r²SCAN run on C1 N1 Ti2 in I41/amd, tetragonal, Ca_{Ti} defect, an ordered alloy (remark: not checked against measurements) finished: Ca impurity formation energy, referenced to bulk Ca and bulk Ti = 3.57 eV
r²SCAN run on additional boron atom in the amorphous Ru50Zr50 matrix, relaxed from the largest voids, mean over sites (remark: not checked against measurements; a learned potential made the glass) finished: solution energy relative to bulk B = -0.78 eV, solution energy at the transition state of the lowest-barrier hop (bulk B reference) = -0.06 eV
PBEsol on r2SCAN geometries run on trimolybdenum silicide in Pm-3n, cubic, Ta_{Mo} defect, rich limits set by the pure elements or spontaneous vacancies, ignoring other compounds (remark: not checked against measurements) finished: dissolution energy of Ta from bulk Ta (Mo-rich) = -0.20 eV, dissolution energy of Ta from bulk Ta (Si-rich) = -0.69 eV
r²SCAN run on titanium in P63/mmc, hexagonal, Cl_{i} defect, most stable site, Cl next to 6 Ti, Cl taken from Cl2 gas (remark: not checked against measurements) finished: heat of solution without zero-point correction = -0.68 eV, dissolution energy including zero-point vibrational energy = -0.63 eV
RPBE run on cobalt in Fm-3m, cubic, S–vacancy complex, ferromagnetic, S next to 12 Co, including the vacancy's formation, S taken from S2 gas (remark: not checked against measurements) finished: heat of solution without zero-point correction = 0.45 eV
PBEsol on r2SCAN geometries run on Mo3Al in Pm-3n, Ru on Al's site (remark: not checked against measurements) finished: Ru impurity formation energy, referenced to bulk Ru and bulk Al = 1.61 eV
r2SCAN+rVV10 on r2SCAN geometries run on an extra Rh atom in amorphous SiO2 of low density, charge +2, Fermi level at mid-gap, mean over cells' lowest sites (remark: not checked against measurements; the glass is a bond-switching model) finished: solution energy relative to bulk Rh = 6.46 eV, insertion energy relative to an isolated Rh atom = 0.68 eV
PBEsol on r2SCAN geometries run on niobium trialuminide in I4/mmm, tetragonal, W_{Nb} defect (remark: not checked against measurements) finished: W impurity formation energy, referenced to bulk W and bulk Nb = 1.06 eV